First-principles data

RuZrCu₂O₆ (space group #73) / r2SCAN / calculated band gap: 0.5 eV
FeNbHf₂ (space group #63) / r2SCAN (remark: the magnetic order is undecided) / net magnetic moment: 0.0 μB per atom
Bi₃RhCa₃ (space group #71) / r2SCAN+rVV10 (remark: the magnetic order is undecided) / net magnetic moment: 0.1 μB per atom
LiLa₂V₃O₁₂C₂ (space group #2) / r2SCAN / density: 4.80 g/cm³ / energy above competing phases: 96 meV/atom / cohesive energy: 6.27 eV/atom
stibiocolumbite (NbSbO₄) / HSE06 / calculated least direct gap: 3.87 eV / density: 5.61 g/cm³ / energy above competing phases: -15 meV/atom [expt.: band gap 3.12 eV (powder), density 5.728 g/cm³ (stibiocolumbite, calculated from X-ray cell)]
CrNbGe (space group #129) / r2SCAN / formation energy: -0.3 eV per atom
CuSi2O5 (space group Pmma) / r2SCAN+U / volume: 12 Å³ per atom
NiFe₃Ge₄ (space group #146) / r2SCAN / largest atomic moment: 2.17 μB / magnetisation: 0.23 T / size of the spin polarisation at Fermi level: 17 % / lead of parallel spins over the best other order: -23 meV per magnetic atom
AgPSe (space group Pnma) / r2SCAN+rVV10 / net magnetic moment: 0.0 μB per atom
AgCoF5 (space group C2/c) / r2SCAN+U / net magnetic moment: 0.0 μB per atom
Co₅ScSi₂ (space group #123), j: 0.35, double counting: fixed, bands: pbesol, kelvin: 600 / PBEsol+DMFT at 600 K with J = 0.35 eV and a fixed double counting / magnetic ions' share of the states at the poorer edge of the gap by DMFT, taken as 0 if there is no gap or a wide band sets it: 0.00 %
VMn₂S₃ (space group #193) / r2SCAN+rVV10 / net magnetic moment: 0.0 μB per atom
HgAu₃V₁₀Nb₂ (211) surface (space group #47) / PBEsol / surface energy: 2.4 J/m²
ZrTiO4 (space group P2/c) / AFQMC on cohesion (against r2SCAN) / correction by AFQMC to the cohesive energy: -0.03 eV per atom
PdFe₂S₄ (space group #15) / r2SCAN+rVV10 / formation energy: -0.4 eV per atom
SnAl₂O₅ (space group #15) / r2SCAN+rVV10 / density: 5.28 g/cm³ / energy above competing phases: 63 meV/atom / cohesive energy: 5.93 eV/atom